Calculated properties

CdSb (space group P63mc) was studied in PET-OMat-S (machine-learned potential), where its energy relative to the Pbca phase equals 191.3 meV/atom.
CdAs (space group P63mc) was studied in PET-MAD-S 1.6 (machine-learned potential), where its energy relative to the Pbca phase equals 293.5 meV/atom.
WO3 (space group Pm-3m) was studied in r²SCAN (remark: doubtful), where its energy relative to the Pbca phase equals 32.36 meV/atom.
PdS2 (space group P63/mmc) was studied in PBEsol (remark: doubtful: it includes the strain energy of another functional's geometry), where its energy relative to the Pbca phase equals 359.4 meV/atom.